Calculated properties

At the ωB97X-D3(BJ) level, the gas-phase insertion MoF5 + SiF2 → Mo(SiF3)F4 shows a first reactant's reacting Mo–F bond length of 1.81 Å, a first-reactant Mayer bond order for the Mo–F bond that undergoes reaction of 0.96 and a Hirshfeld partial charge on the Mo atom of the first reactant of 1.08 e.